Simulation summary

Formula  Space group  System  Theory  Remark  Result
freestanding Hf0.5Zr0.5O2 membrane with (101) faces and 8 cation layers, derived from the polar oIII polymorph (Pca2_1)  -  polar c axis, layer-by-layer Hf/Zr ordering, 1 adsorbed HCl per face per 37 Å² surface unit cell  r²SCAN+rVV10  not checked against measurements; it may have no barrier to the lower form; only metastable  effective coordination number (ECoN) of cation layer 7 from the positive polar face 6.1; effective coordination number (ECoN) of cation layer 8 from the positive polar face 5.5
amorphous multicomponent oxide with In, Ga and Zn cations in a mole ratio of 2:3:1  -  O atom (bonded to 2 In and 1 Ga; 3.11 Å from the defect) at interstitial H (charge -1; as H on metal; nearest metals Zn at 1.7 Å, Zn at 2.0 Å, In at 2.4 Å, In at 2.8 Å and Ga at 3.6 Å)  r²SCAN  not checked against measurements; a learned potential made the glass; usually not the lowest form at this charge; includes a lasting rearrangement of the glass; without the cell's charged background, about 0.2 eV higher per unit of positive charge; with the core hole its sign may differ  O 1s binding energy shift in the initial-state approximation, relative to the O mean in the pristine film 0.10 eV; O 1s binding energy shift without final-state effects, relative to the same atom in the absence of the defect 0.27 eV
amorphous multicomponent oxide with In, Ga and Zn cations in a mole ratio of 10:1:1  -  In atom (bonded to 6 O; 3.17 Å from the defect) at interstitial H (charge +1; as a hydroxyl; nearest metals In at 2.7 Å, In at 2.7 Å, In at 2.7 Å, In at 3.2 Å and In at 3.2 Å)  HSE06 on r²SCAN geometries  such values missed their lab check, which had only other elements; a learned potential made the glass; the structure isn't a minimum in HSE06; the sign means little, as η is near 1  C_Q(¹¹⁵In) 326 MHz
Si-doped MgZnO2 (Pmc2₁), 12.5% Si_Mg, 2.6×10²¹ cm⁻³  -  neutral dopants arranged periodically in an ordered alloy, fixed undoped r2SCAN cell, without spin-orbit interaction  HSE06 on r²SCAN geometries  not checked against measurements  Ω_cell × rms electron–dopant matrix element M_kk′ for k and k′ 0.96 Å⁻¹ apart at 1.88 eV from the band edge 50 eV Å³
YAG (Y3Al5O12)  -  palladium substitutional on aluminum (PdAl), Wyckoff 16a site, 6-fold coordinated by O, mean neighbour distance 1.92 Å  r²SCAN with HSE06 band edges  less sure for a partly filled d or f shell; a charge may not be stable; the host's gap may be too narrow  (1-/2-) level relative to the valence band maximum 5.38 eV; (1-/2-) level's depth below the conduction band minimum 0.87 eV; (2-/3-) level relative to the valence band maximum 5.42 eV; (2-/3-) level's depth below the conduction band minimum 0.83 eV
alpha-quartz SiO2  -  aluminum–zirconium defect pair (AlSi–ZrSi), charge-state-specific ground-state geometry  r²SCAN  the supercell may bias an open shell's anisotropy; not checked against measurements  slope of the defect formation energy versus biaxial strain in the (001) plane (tensile positive) for charge state 0 -119 meV/%; dE_f/dε for uniaxial stress ∥ [100] (ε > 0 in tension, q = 0, min. over orientations) -83 meV/%; dE_f/dε for uniaxial stress ∥ [100] (ε > 0 in tension, q = 0, max. over orientations) -6 meV/%
cubic In2O3  -  arsenic substitutional on oxygen (AsO), spin magnetic moments of 1 and 0 μB in charge states +4 and +3, respectively  HSE  it has rearranged away from the named sites; one charge is never the lowest (negative U); the host also self-traps holes; such barriers missed their lab check, and real ones can be far lower  classical hole capture barrier at charge +3 from the configuration coordinate diagram 0.08 eV; Marcus hole-capture barrier, q = +3 0.06 eV
CHCHCCHCCHCH(ads) → CHCHCCHC(ads) + C2H2(ads) on η2-phase CuAl(001), Al/Cu-terminated, Miller indices referred to axes b < c < a  -  -  harmonic transition-state theory on optB88-vdW//rev-vdW-DF2  the same calculation in rev-vdW-DF2 missed its lab check on barriers  log10(k_f/s⁻¹) at 200 °C -10.2; log10(k_f/s⁻¹) at 300 °C -6.1; log10(k_f/s⁻¹) at 400 °C -3.2; lg(k_rev/s⁻¹) at 300 °C, site-normalised, unit coverages 2.0
clean Rh(100) surface after uptake of 3.5 F atoms/nm²  -  reaction F(g) → F(surface), 1.15 nm² surface cell  r²SCAN+rVV10  this method missed its lab check; its electronic state is in doubt  mean ΔE_rxn from zero up to this coverage -4.01 eV
fluorinated anatase TiO2(101), with 10.3 F per nm²  -  reaction Ti(NMe2)3* + F* + HNMe2(g) → Ti(NMe2)4* + HF(g) at a top Ti atom (originally bonded to 4 O and 2 F), 1.16 nm² surface cell  HSE06-D3(BJ)//r²SCAN+rVV10  not checked against measurements; a state may be metastable  reaction energy of the ligand's uptake 1.90 eV
Ba4Ti3O10 in the Ruddlesden-Popper structure  -  (001) film at +2% biaxial strain, space group Fmm2, the ideal Ruddlesden-Popper cell's axes a ≤ b, single domain at 0 K and fixed strain  r²SCAN+rVV10 with PBEsol's Born charges and ε∞  this method missed its lab check  lowest principal value of the static dielectric constant κ 22.5; middle principal value of the diagonalised static permittivity tensor 28.7; static relative permittivity ε_r (maximum principal value) 35.6
additional F atom in a-TaC  -  individual cell, minimum-energy site, local environment: Ta at 2.12, 2.15, 2.63 Å  r²SCAN  a most stable site has a host atom moved to another place, and a lower one may have been missed; a learned potential made the glass  partial charge on fluorine from Bader analysis -0.82 e; rough estimate of the partial volume of fluorine 5.0 Å³; largest shift in a host atom's position (one carbon atom) 1.83 Å
theta-Al2O3  -  fluorine–hydrogen defect pair (F(O)–H(i)), net charge +1, electron spin 1/2, host O site with 3 bonds to Al averaging 1.83 Å, symmetry close to C1  r²SCAN on HSE06 geometries  this charge is never the stable one  total spin-up minus spin-down population of the Al atoms 0.08 electrons; total spin-up minus spin-down population of the F atoms 0.03 electrons; total spin-up minus spin-down population of the H atoms 0.50 electrons; total spin-up minus spin-down population of the O atoms 0.39 electrons
amorphous multicomponent oxide with In, Ga and Zn cations in a mole ratio of 3:1:1  -  O atom (bonded to 2 In, 1 Ga and 1 Zn; 2.22 Å from the defect) at an O vacancy with one H 4.0 Å away (charge -1; as H on metal; the missing O was bonded to 2 In and 2 Zn; the metals nearest to the vacant site are Ga at 1.6 Å, In at 1.6 Å, Zn at 2.1 Å, Ga at 3.2 Å and Zn at 3.4 Å)  HSE06 on r²SCAN geometries  such values missed their lab check; a learned potential made the glass; it may ionize in a larger cell; metals trap two of the electrons, and in HSE06 such forms are almost never as stable as charge +1  C_Q(¹⁷O) 2.72 MHz
dissociation of adsorbed Si3H8 into adsorbed SiH3SiH2 and SiH3 on Co/Si-terminated CoSi(100) with 0.6 1,4-diisopropyl-1,4-diazabutadiene (iPr-dad) per nm² already adsorbed  -  1.56 nm² cell, iPr-dad: 1,4-diisopropyl-1,4-diazabutadiene  r²SCAN+rVV10//rev-vdW-DF2  the same calculation in rev-vdW-DF2 missed its lab check on clean surfaces' barriers; the slab's lower magnetic state isn't used  transition-state energy relative to the gas-phase reactant -3.59 eV
a shorted capacitor of polar (Pca21) ZrO2 (001) between Ti-ended TiN(111) electrodes  -  8 cation planes thick, rock-salt TiN strained to fit the film, abrupt single-domain model, polarization counted from cubic fluorite, with 1/2 H added for each outermost cation at its top interface  r²SCAN+rVV10  not checked against measurements  energy difference between the two polarisation directions (upward minus downward) -0.14 J/m2; top-contact voltage for zero energy difference between opposite polarizations, to linear order 0.14 V
monoclinic ZrO2  P2_1/c  chlorine–magnesium defect pair (ClO–MgZr), charge -2, spin 1/2, on the O site with 3 Zr at a mean 2.09 Å, about C1 symmetry, nucleus: Zr with 7 O at 2.07 to 2.27 Å, 3.18 Å from the atom with the most spin  r²SCAN on HSE06 geometries  hardly checked against measurements for such a metal; the orbital term is left out, and may be large; the isotropic part lacks core polarization; in a test radical the isotropic part was over 25% off the all-electron value  axial hyperfine parameter b of ⁹¹Zr (defined by A∥ = a + 2b) -6.38 MHz
amorphous Ga-Zn oxide (Ga:Zn = 5:1)  -  O atom (bonded to 3 Ga at 1.87 to 1.98 Å), defect-free, quenched sample 7  LAK on r²SCAN geometries  such values missed their lab check; a learned potential made the glass  C_Q(¹⁷O) 4.19 MHz
indium gallium oxide (amorphous, 1 In per 1 Ga)  -  Ga atom (bonded to 4 O; 3.89 Å from the defect) at an O vacancy holding one H (charge +1; as H on metal; the missing O was bonded to 3 In and 1 Ga; nearest metals Ga at 1.9 Å, In at 2.3 Å, In at 2.6 Å, In at 2.7 Å and Ga at 3.6 Å)  LAK on r²SCAN geometries  such values missed their lab check; a learned potential made the glass  C_Q (e²qQ/h) of ⁷¹Ga 19.9 MHz
SiHI2 adsorbed on the Ru/Si-terminated (110) facet of RuSi with CsCl-type structure at an Cl precoverage of 7.2 per nm²  -  surface cell area 0.97 nm²  rev-vdW-DF2  the layer rearranges into a higher form than its reference, and a lower one may exist  shortest I-Ru distance (adsorbate I, surface Ru) 2.74 Å; shortest Si-Ru distance (adsorbate Si, surface Ru) 2.41 Å; r_max(I–Si), adsorbate-internal bonds 2.62 Å; intramolecular Si–H bond length of the adsorbed species 1.48 Å
P_Si substitution at a Si dangling bond backed by two C and one N, near the interface of nitridated SiO₂ on 4H-SiC(11-20)  -  0.7 Å deep in the 4H-SiC, measured from interface 1  HSE  one site in one model; not checked against measurements  passivation reaction energy (negative if exothermic) exchanging atoms with black P and Si (Fermi level at mid-gap of 4H-SiC) -0.05 eV
wurtzite BeO  -  fluorine–fluorine defect pair (FO–FO), charge -2, atom: F with 2 Be at 1.53 to 1.67 Å, part of the defect  r²SCAN ΔSCF  such values missed their lab check, which had only other elements  F 1s XPS chemical shift vs. F on the O site (q = +1) -4.09 eV; initial-state component of the F 1s XPS chemical shift, referenced to fluorine substituting for oxygen in the +1 charge state -4.21 eV; core-hole screening contribution to the F 1s binding-energy shift with respect to substitutional F_O with charge +1 0.12 eV
rutile GeO2  -  interstitial molybdenum atom (Mo(i)), minimum-energy geometry along the jump path  r²SCAN  a rival form or path lies close; the supercell may bias an open shell's anisotropy; not checked against measurements  lowest principal value of the defect elastic dipole, q = +2, Fermi energy at the valence-band maximum (expansion positive) 42.7 eV; intermediate principal component of the defect elastic dipole in charge state +2, Fermi energy at the valence-band maximum, positive for a defect that expands the host 48.3 eV; P_max(q = +2, E_F = E_VBM), largest eigenvalue of the elastic dipole tensor (positive = expansion) 53.6 eV
Al7BN8  Cm  Re on B's site, an ordered alloy, with the pure elements as reservoirs  HSE  a hybrid suits this metal reservoir poorly; not checked against measurements  formation energy (E_F = E_g/2) 3.44 eV; defect charge state q (E_F at midgap) 1 e; E_form at the VBM (q = +4) -1.58 eV; E_form at the VBM (q = +3) -1.52 eV; E_form at the VBM (q = +2) -1.10 eV; E_form at the VBM (q = +1) 0.92 eV